Hg4SeS3 (space group P3121) / hybrid DFT (HSE06) / computed minimum direct band gap: 2.35 eV
Sr16Sc7CrW8O48 (space group P-1) / r2SCAN+U / density: 6.47 g cm⁻³ / formation energy with respect to competing phases: 1 meV/atom
V2O(PO4) (space group I41/amd), (001) surface / DFT (r2SCAN) / vacuum work function: 3.73 eV
Ta6Nb3Te2S3 (space group P21/m) / DFT (r2SCAN) / atomic volume: 19.1 A^3/atom
Mg32C15Sb (space group Im-3m) / r2SCANh / heat of formation: 0.19 eV/atom
CsAsSe3 (space group P21), neutral vacancy on the Se sublattice, Se-rich / DFT (r2SCAN) / defect formation energy: 0.79 eV
Al2CS (space group I-42d), Pd on Al's site / the study of a defect (r2SCAN, along one configuration coordinate) / defect emission linewidth (FWHM) at T = 300 K: 0.52 eV / HR factor of the defect: 5.0
ZnAlAsSe (space group Pmm2) / r2SCAN+rVV10 / computed Eg: 1.53 eV
Pd8Te (space group I4/mmm) / DFT (r2SCAN) / magnetization M: 0.00 μ_B/atom
Ca3SbBO3 (space group P63/mmc) / r2SCAN+rVV10 / magnetization M: 0.00 μ_B/atom
Tb5Ag2Bi (space group I4/mcm) / DFT (r2SCAN) / atomic volume: 27.4 A^3/atom
Nb2Mo2C3 (space group C2/m) / DFT (r2SCAN) / density: 8.10 g cm⁻³ / formation energy with respect to competing phases: 41 meV/atom / cohesive energy of the solid: 7.10 eV/atom / D(EF): 0.47 per eV per atom
Ti5P3 (space group Pnma), (011) slab / DFT (r2SCAN) / E_surf: 1.62 J/m2
C15 CaAl2 (space group Fd-3m) / DFT (r2SCAN) / E_form of the lowest-energy stoichiometric antisite pair: 2.90 eV
Fe7Ni2 (space group P-3m1), (01-13) slab / DFT (r2SCAN) / r²SCAN adsorption energy of O: -1.138 eV
Pr3Pd4Ge4 (space group Immm) / DFT (r2SCAN) / atomic volume: 20.1 A^3/atom